## Zr5Te6 (space group P-3m1), I substituting for Te (site 1 of 3), 1 in 18
r²SCAN results
a: 11.80 Å
c: 7.182 Å
average distance from the impurity site to the 5 nearest atoms: 3.015 Å
per-atom volume change ΔV/V_0: 0.134 %

## Pt4SSe6Te (space group P1), N_{S}, 1-in-4 replacement
r²SCAN+rVV10 results
a: 3.736 Å
b: 6.464 Å
c: 11.11 Å
average distance from the impurity site to the 3 nearest atoms: 2.192 Å
per-atom volume change ΔV/V_0: -1.218 %

## Pb3O4 (space group Pbam), Mg_{Pb} (site 1 of 2), 1-in-12 replacement
r²SCAN results
a: 6.744 Å
b: 9.876 Å
c: 3.429 Å
average distance from the impurity site to the 6 nearest atoms: 2.183 Å
per-atom volume change ΔV/V_0: -4.289 %

## SnGeSeTe (space group P3m1)
r²SCAN results
a: 4.205 Å
c: 22.05 Å

## Al3IrY2 (space group P6_3/mmc)
r²SCAN results
a: 5.514 Å
c: 8.690 Å

## ZnCd3S3Se (space group Amm2), Al_{Zn}, 1-in-4 replacement
r²SCAN results
a: 4.117 Å
b: 8.256 Å
c: 11.72 Å
average distance from the impurity site to the 4 nearest atoms: 2.326 Å
per-atom volume change ΔV/V_0: 1.104 %

## Ru7CuAl6 (space group P4/mmm), Ge substituting for Al (site 2 of 3), 8.33% Ge
r²SCAN results
a: 2.977 Å
c: 20.82 Å
average distance from the impurity site to the 8 nearest atoms: 2.565 Å
per-atom volume change ΔV/V_0: -0.019 %

## CdScCsCl6 (space group P312)
HSE results
a: 6.761 Å
c: 7.754 Å

## SnGe5 (space group P1)
r²SCAN results
a: 4.118 Å
b: 8.252 Å
c: 9.210 Å

## HgSe (space group P4_2/mnm)
r²SCAN results
a: 7.553 Å
c: 4.370 Å

## InGa5P6 (space group Pmm2)
GGA-PBEsol results
a: 3.891 Å
b: 11.70 Å
c: 5.503 Å

## Al3MnZr3Si2 (space group P-62m)
r²SCAN results
a: 6.584 Å
c: 3.987 Å